Simulation summary

Sr2AsF in Pmmn
functional: r2SCAN meta-GGA
average volume per atom: 26.8 A^3/atom

ordered Ga0.25Al0.75N in #6
functional: r2SCAN meta-GGA
average volume per atom: 10.6 A^3/atom